1. SnZn$_2$GeAs$_4$ (space group #82): r2SCAN with independent particles and r2SCAN's gap, where absorption reaches 1 per μm photon energy at which the absorption coefficient reaches 1 μm⁻¹ 0.64 eV
2. Be$_4$Na$_7$KI$_{16}$ (space group #6), gap: HSE06, wavelength: 589, thickness: 500: r2SCAN+rVV10 with independent particles and HSE06's gap, where absorption reaches 1 per μm photon energy at which the absorption coefficient reaches 1 μm⁻¹ 5.16 eV
3. antifluorite magnesium germanide: r2SCAN with independent particles and G0W0's gap, where absorption reaches 1 per μm (remark: by direct transitions alone, 1.24 eV above the indirect gap) photon energy at which the absorption coefficient reaches 1 μm⁻¹ 2.00 eV
4. BeK$_2$Rb$_2$P$_2$ (space group #166): an independent-particle absorption spectrum (r2SCAN+rVV10, shifted to HSE06's gap) (remark: by direct transitions alone, 0.78 eV above the indirect gap) photon energy at which the absorption coefficient reaches 1 μm⁻¹ 2.46 eV
5. HfZrO2Se2 (space group R3): r2SCAN with independent particles and HSE06's gap, where absorption reaches 1 per μm (remark: by direct transitions alone, 0.49 eV above the indirect gap) photon energy at which the absorption coefficient reaches 1 μm⁻¹ 3.58 eV
6. SbPSe$_3$ (space group #143), gap: HSE06, wavelength: 589, thickness: 50: r2SCAN with independent particles and HSE06's gap, where absorption reaches 1 per μm (remark: by direct transitions alone, 0.11 eV above the indirect gap) photon energy at which the absorption coefficient reaches 1 μm⁻¹ 1.48 eV
7. 3R-MoS2 (space group R3m): r2SCAN+D4 with independent particles and r2SCAN+D4's gap, where absorption reaches 1 per μm (remark: by direct transitions alone, 0.75 eV above the indirect gap) photon energy at which the absorption coefficient reaches 1 μm⁻¹ 1.79 eV
8. Zn$_2$Ba$_2$As$_2$O (space group #12): r2SCAN with independent particles and r2SCAN's gap, where absorption reaches 1 per μm (remark: by direct transitions alone, 0.51 eV above the indirect gap) photon energy at which the absorption coefficient reaches 1 μm⁻¹ 1.61 eV
9. InScCs$_2$Br$_6$ (space group #225), gap: G0W0, wavelength: 589, thickness: 500: r2SCAN+rVV10 with independent particles and G0W0's gap, where absorption reaches 1 per μm photon energy at which the absorption coefficient reaches 1 μm⁻¹ 4.25 eV
10. NbRbS$_3$ (space group #36), gap: HSE06, wavelength: 780, thickness: 500: r2SCAN+rVV10 with independent particles and HSE06's gap, where absorption reaches 1 per μm photon energy at which the absorption coefficient reaches 1 μm⁻¹ 1.79 eV
11. BaLiP (space group #187): an independent-particle absorption spectrum (r2SCAN, shifted to HSE06's gap) photon energy at which the absorption coefficient reaches 1 μm⁻¹ 1.39 eV, independent-particle electronic dielectric constant 7.68, polarization anisotropy of the absorption onset 0.77 eV, computed blueshift of the optical absorption onset from the electronic band gap 0.02 eV
12. Sn$_3$GeTeS$_3$ (space group #31): an independent-particle absorption spectrum (r2SCAN, shifted to HSE06's gap) (remark: by direct transitions alone, 0.33 eV above the indirect gap) photon energy at which the absorption coefficient reaches 1 μm⁻¹ 1.39 eV
13. NbS$_2$Cl$_2$ (space group #12): an independent-particle absorption spectrum (r2SCAN+D3, shifted to HSE06's gap) photon energy at which the absorption coefficient reaches 1 μm⁻¹ 2.90 eV, independent-particle electronic dielectric constant 5.87, polarization anisotropy of the absorption onset 0.73 eV, computed blueshift of the optical absorption onset from the electronic band gap 0.50 eV
14. NbOCl$_2$ (niobium oxydichloride) (space group #5), gap: G0W0, wavelength: 589, thickness: 500: r2SCAN+rVV10 with independent particles and G0W0's gap, where absorption reaches 1 per μm (remark: by direct transitions alone, 0.16 eV above the indirect gap) photon energy at which the absorption coefficient reaches 1 μm⁻¹ 2.47 eV
15. Al$_2$MgTe$_4$ (space group #166): r2SCAN+rVV10 with independent particles and r2SCAN+rVV10's gap, where absorption reaches 1 per μm (remark: by direct transitions alone, 0.92 eV above the indirect gap) photon energy at which the absorption coefficient reaches 1 μm⁻¹ 2.01 eV
16. CsLiO2 (space group Cmcm): r2SCAN with independent particles and HSE06's gap, where absorption reaches 1 per μm (remark: by direct transitions alone, 0.22 eV above the indirect gap) photon energy at which the absorption coefficient reaches 1 μm⁻¹ 4.12 eV
17. BaSe$_2$ (barium diselenide) (space group #15): r2SCAN+rVV10 with independent particles and HSE06's gap, where absorption reaches 1 per μm (remark: by direct transitions alone, 0.33 eV above the indirect gap) photon energy at which the absorption coefficient reaches 1 μm⁻¹ 1.97 eV
18. AlWO4 (space group C2/m): r2SCAN+D4 with independent particles and r2SCAN+D4's gap, where absorption reaches 1 per μm (remark: by direct transitions alone, 0.11 eV above the indirect gap) photon energy at which the absorption coefficient reaches 1 μm⁻¹ 1.53 eV
19. In$_2$O$_2$IBr (space group #25): r2SCAN+rVV10 with independent particles and r2SCAN+rVV10's gap, where absorption reaches 1 per μm (remark: by direct transitions alone, 0.66 eV above the indirect gap) photon energy at which the absorption coefficient reaches 1 μm⁻¹ 2.10 eV
20. RbSnF3 (space group Pmmn): an independent-particle absorption spectrum (r2SCAN+rVV10, shifted to HSE06's gap) (remark: by direct transitions alone, 0.18 eV above the indirect gap) photon energy at which the absorption coefficient reaches 1 μm⁻¹ 4.72 eV
21. Na4HgP2 (space group R-3m): r2SCAN+rVV10 with independent particles and HSE06's gap, where absorption reaches 1 per μm (remark: by direct transitions alone, 0.48 eV above the indirect gap) photon energy at which the absorption coefficient reaches 1 μm⁻¹ 2.07 eV
22. AlLiC (space group #186): r2SCAN with independent particles and HSE06's gap, where absorption reaches 1 per μm (remark: by direct transitions alone, 1.46 eV above the indirect gap) photon energy at which the absorption coefficient reaches 1 μm⁻¹ 3.92 eV
23. VCs$_2$OF$_5$ (space group #107), gap: HSE06, wavelength: 247, thickness: 500: r2SCAN with independent particles and HSE06's gap, where absorption reaches 1 per μm photon energy at which the absorption coefficient reaches 1 μm⁻¹ 5.88 eV
24. Sn$_2$CsCl$_5$ (space group #140): r2SCAN+rVV10 with independent particles and HSE06's gap, where absorption reaches 1 per μm (remark: by direct transitions alone, 0.10 eV above the indirect gap) photon energy at which the absorption coefficient reaches 1 μm⁻¹ 3.93 eV